Calculated properties

When the (010) surface of CdHgSe2 (Cm) (8.7 Å film) is calculated with HSE06, the ionization potential (IP) is 6.02 eV.
We ran HSE06 on the (100) CaCu₂O₃ surface (Pmmn) (4.1 Å film) (remark: doubtful: this k-mesh is coarse for a metal) and found that its ionization potential (IP) is 5.28 eV.
When the (001) ScGa₂AlO₆ surface (C2/c) (7.7 Å film) is calculated with HSE06, the ionization potential (IP) is 7.49 eV.
We ran r2SCAN on the (101̄1) SrAg₂Te₂ surface (P3̄m1) (7.1 Å film) and found that its ionization potential (IP) is 4.68 eV.
When the (001) surface plane of BaMoO₄ (barium molybdate) (P2₁/m) (14.9 Å film) is calculated with PBEsol, the ionization potential (IP) is 5.66 eV.
We ran HSE06 on the (112̄0) GaAl₄P₂As₃ surface (R3m) (5.9 Å film) and found that its ionization potential (IP) is 5.86 eV.
When the (001) MgZrTiO₅ surface (C2/m) (10.2 Å film) is calculated with rMS-RPBEl, the ionization potential (IP) is 5.66 eV.
We ran r2SCAN on a (101) film of LaOBr (lanthanum oxybromide) (about 14 Å thick, with Y for the outermost La) and found that its ionization potential (IP) is 5.04 eV.
When the (110) surface plane of LiAlSe₂ (lithium aluminum selenide) (I4̄2d) (10.3 Å film) is calculated with PBEsol, the ionization potential (IP) is 6.13 eV.
When a sheet of Mg2VBr6 (C2/m) (1 layer) is calculated with r2SCAN, the ionization potential (IP) is 5.40 eV.
We ran HSE06 on the (100) surface of Tl2ZnF4 (I4/mmm) (8.2 Å film) and found that its ionization potential (IP) is 7.19 eV.
We ran LDA on the (112̄0) Al₂AsSb surface (P3m1) (10.4 Å film) and found that its ionization potential (IP) is 5.22 eV.